Computed values

Crystal  Symmetry  Theory  Energy of mixing from ZnTe and ZnS in the F-43m structure [meV/atom]
tetragonal Zn2TeS  P-4m2, #115  r²SCAN  67.64